HSE gives a Cu2Si(10-10) slab (P-62m) (4.0-Å-thick slab) (remark: doubtful) a work function of 4.55 eV.
SCAN+rVV10 predicts that a ZnSr2Ba(110) slab (P4mm) (11.4-Å-thick slab) has a work function of 2.67 eV.
LDA predicts that an Al2CuCo(110) slab (Fm-3m) (6.1-Å-thick slab) has a work function of 4.83 eV.
HSE gives a CuAu3Mg4(11-20) slab (R-3m) (9.1-Å-thick slab) a work function of 4.03 eV.
HISS predicts that an AuNiTi2(110) slab (P4mm) (11.1-Å-thick slab) has a work function of 4.44 eV.
HSE predicts that a GaNb(001) slab (I4_1/amd) (14.8-Å-thick slab) has a work function of 4.04 eV.
HSE12s gives an atomically thin sheet of SnW2TaS8 a work function of 6.19 eV.
r²SCAN predicts that a ScY2Ge2(100) slab (P4/mbm) (10.9-Å-thick slab) has a work function of 3.04 eV.